Computed values

Calculations on La$_2$In$_8$Sn [No. 123] with r²SCAN yield a reflectance at 450 nm of 69 %, a reflectance at 550 nm of 71 %, a reflectance at 633 nm of 73 % and a reflectance at 650 nm of 73 %.
With r²SCAN, we obtain for Ba$_2$Pd$_4$CuSn$_3$ [No. 115] a reflectance at 450 nm of 41 %, a reflectance at 550 nm of 52 %, a reflectance at 633 nm of 56 % and a reflectance at 650 nm of 58 %.
With r²SCAN, we obtain for TaRh$_2$Pt$_4$ [No. 12] a reflectance at 450 nm of 62 %, a reflectance at 550 nm of 66 %, a reflectance at 633 nm of 69 % and a reflectance at 650 nm of 70 %.
Calculations on ScHf$_2$N$_3$ [No. 164] with r²SCAN yield a reflectance at 450 nm of 44 %, a reflectance at 550 nm of 88 %, a reflectance at 633 nm of 92 % and a reflectance at 650 nm of 92 %.
Calculations on YNiGa [No. 189] with r²SCAN yield a reflectance at 450 nm of 50 %, a reflectance at 550 nm of 56 %, a reflectance at 633 nm of 52 % and a reflectance at 650 nm of 51 %.
Calculations on BaPt$_3$GeSi [No. 63] with r²SCAN yield a reflectance at 450 nm of 46 %, a reflectance at 550 nm of 40 %, a reflectance at 633 nm of 44 % and a reflectance at 650 nm of 45 %.
With r²SCAN, we obtain for SrNi$_2$Ga$_2$ [No. 70] a reflectance at 450 nm of 49 %, a reflectance at 550 nm of 49 %, a reflectance at 633 nm of 57 % and a reflectance at 650 nm of 58 %.
With r²SCAN, we obtain for CaRhAu [No. 74] a reflectance at 450 nm of 55 %, a reflectance at 550 nm of 61 %, a reflectance at 633 nm of 63 % and a reflectance at 650 nm of 64 %.
With r2SCAN+rVV10, we obtain for LaYGeS [R3m] a reflectance at 450 nm of 31 %, a reflectance at 550 nm of 32 %, a reflectance at 633 nm of 34 % and a reflectance at 650 nm of 34 %.
With r²SCAN, we obtain for Zr3Ir [Cmcm] a reflectance at 450 nm of 55 %, a reflectance at 550 nm of 57 %, a reflectance at 633 nm of 59 % and a reflectance at 650 nm of 59 %.
Calculations on TiMnFeSn [No. 216] with r²SCAN yield a reflectance at 450 nm of 46 %, a reflectance at 550 nm of 51 %, a reflectance at 633 nm of 56 % and a reflectance at 650 nm of 56 %.
With r²SCAN, we obtain for Fe2Si [P-62m] a reflectance at 450 nm of 53 %, a reflectance at 550 nm of 58 %, a reflectance at 633 nm of 62 % and a reflectance at 650 nm of 62 %.
With r²SCAN, we obtain for Sc$_3$Ru$_2$RhAl$_3$ [No. 189] a reflectance at 450 nm of 60 %, a reflectance at 550 nm of 63 %, a reflectance at 633 nm of 62 % and a reflectance at 650 nm of 61 %.
Calculations on SrNb$_4$O$_6$ [No. 123] with r²SCAN yield a reflectance at 450 nm of 30 %, a reflectance at 550 nm of 45 %, a reflectance at 633 nm of 42 % and a reflectance at 650 nm of 41 %.
With r²SCAN, we obtain for Y3Mg3Pd2Cu [P-62m] a reflectance at 450 nm of 50 %, a reflectance at 550 nm of 61 %, a reflectance at 633 nm of 65 % and a reflectance at 650 nm of 65 %.
Calculations on La2PdSi3 [P6/mmm] with r²SCAN yield a reflectance at 450 nm of 45 %, a reflectance at 550 nm of 46 %, a reflectance at 633 nm of 48 % and a reflectance at 650 nm of 48 %.